{"formula": "Ca2LaCu2Zn2Si4", "sg": "Immm", "xc": "r2SCAN", "average net Bader charge per Ca atom [e]": 1.41, "average net Bader charge per La atom [e]": 1.52, "average net Bader charge per Cu atom [e]": -0.60, "average net Bader charge per Zn atom [e]": 0.05, "average net Bader charge per Si atom [e]": -0.81}